Simulation summary

Q: What does DFT-r2SCAN give for InScO3 [R3c] (pressurized to 12 GPa)?
A: The electron effective mass is 0.42 m_e.